Calculated properties

Crystal	System	Method	Remark	Segregation energy from an interstitial site in bulk Si (negative if bound) (most stable site) [eV]
interstitial Cu at the Σ5 (210)[001] symmetric tilt grain boundary in diamond-cubic Si	q = +1, areal solute density of 1 per 0.99 nm²	DD-PBE0	not checked against measurements; no finite-size charge correction	-0.48